DFT results

At the PBE level, a slab model of the (110) surface of AlAu2 (ca. 9 Å thick, outermost aluminum exchanged for beryllium) shows a work function Φ of 4.91 eV.
At the PBEsol level, the tetratantalum hafnium pentacarbide (100) surface in C2/m (18.2 Å thick film) shows a work function Φ of 4.45 eV.
At the PBEsol level, the niobium phosphide (11-20) surface in P-6m2 (11.5 Å thick film) shows a work function Φ of 4.10 eV.
According to rev-vdW-DF2, the (10-10) surface of VTaC2 in R-3m (3.5 Å film) has a work function Φ of 4.20 eV.